We ran harmonic transition-state theory on rev-vdW-DF2 on the reaction CH3O* → CH3* + O* on N/Ti-terminated TiN(100) (remark: this method missed its lab check on barriers; a structure isn't fully relaxed) and found that its log10 kf(200 °C) in s⁻¹ is -7.8, its log10 kf(300 °C) in s⁻¹ is -4.1, its log10 kf(400 °C) in s⁻¹ is -1.5 and its log10 of the backward rate constant in site⁻¹ s⁻¹ at 300 °C and unit coverages is -4.8.

We ran harmonic transition-state theory on r2SCAN+rVV10//rev-vdW-DF2 on the reaction Ru(acac)3* → Ru(acac)2* + acac* on Ru(0001) precovered with 1.3 acac per nm² (1.59 nm² cell, acac: acetylacetonate) (remark: the same calculation in rev-vdW-DF2 missed its lab check on clean surfaces' barriers; the barrier may be too high, as the path starts above the reactants' lowest state; DFT didn't follow the whole path; may be too fast, as any rise to the separated fragments isn't counted) and found that its log10 kf(200 °C) in s⁻¹ is 3.5, its log10 kf(300 °C) in s⁻¹ is 5.2 and its log10 kf(400 °C) in s⁻¹ is 6.4.

We ran harmonic transition-state theory on r2SCAN+rVV10//rev-vdW-DF2 on SiHCl2* → SiCl2* + H* on the Si-terminated Mo5Si3(110) surface (remark: the same calculation in rev-vdW-DF2 missed its lab check on barriers) and found that its log10 kf(200 °C) in s⁻¹ is 5.5, its log10 kf(300 °C) in s⁻¹ is 6.9, its log10 kf(400 °C) in s⁻¹ is 7.8 and its log10 of the backward rate constant in site⁻¹ s⁻¹ at 300 °C and unit coverages is 5.5.

When AlH(CH3)I* → Al(CH3)I* + H* on Al/Sc-terminated Al3Sc(111) is calculated with harmonic transition-state theory on RPBE//rev-vdW-DF2, the log10 kf(200 °C) in s⁻¹ is 13.0, the log10 kf(300 °C) in s⁻¹ is 13.1, the log10 kf(400 °C) in s⁻¹ is 13.1, the log10 of the backward rate constant in site⁻¹ s⁻¹ at 300 °C and unit coverages is 9.8 and the reactive sticking coefficient at 300 °C (log10) is 0.0.

We ran harmonic transition-state theory on r2SCAN+rVV10//rev-vdW-DF2 on the decomposition of adsorbed SiClN(C(CH3)(NCH3))(CH3) to adsorbed Me-amd and SiCl on Si-terminated MnP-type RhSi(011) (lattice parameters b < a < c) (Me-amd: N,N'-dimethylacetamidinate) (remark: the same calculation in rev-vdW-DF2 missed its lab check on barriers) and found that its log10 kf(200 °C) in s⁻¹ is 4.9, its log10 kf(300 °C) in s⁻¹ is 6.4 and its log10 kf(400 °C) in s⁻¹ is 7.4.

We ran harmonic transition-state theory on rev-vdW-DF2 on the reaction Mo(PhMe)* → Mo(cyclo[C(CH2)CHCHCHCHCH])* + H* on Mo(110) (remark: this method missed its lab check on barriers) and found that its log10 kf(200 °C) in s⁻¹ is 9.3, its log10 kf(300 °C) in s⁻¹ is 9.9, its log10 kf(400 °C) in s⁻¹ is 10.4 and its log10 of the backward rate constant in site⁻¹ s⁻¹ at 300 °C and unit coverages is 2.9.

When CH3CH2I* → CH2CH2I* + H* on Ir(111) is calculated with harmonic transition-state theory on rev-vdW-DF2 (remark: this method missed its lab check on barriers; further bonds break past the saddle), the log10 kf(200 °C) in s⁻¹ is 11.4, the log10 kf(300 °C) in s⁻¹ is 11.6, the log10 kf(400 °C) in s⁻¹ is 11.8, the log10 of the backward rate constant in site⁻¹ s⁻¹ at 300 °C and unit coverages is 10.5 and the reactive sticking coefficient at 300 °C (log10) is 0.0.

We ran harmonic transition-state theory on optB88-vdW//rev-vdW-DF2 on cleavage of chlorine from surface-bound TiCl2, with TiCl and Cl both staying adsorbed, on C54-TiSi2(111) terminated by silicon (remark: the same calculation in rev-vdW-DF2 missed its lab check on barriers) and found that its log10 kf(200 °C) in s⁻¹ is 7.9, its log10 kf(300 °C) in s⁻¹ is 8.7, its log10 kf(400 °C) in s⁻¹ is 9.3 and its log10 of the backward rate constant in site⁻¹ s⁻¹ at 300 °C and unit coverages is 10.4.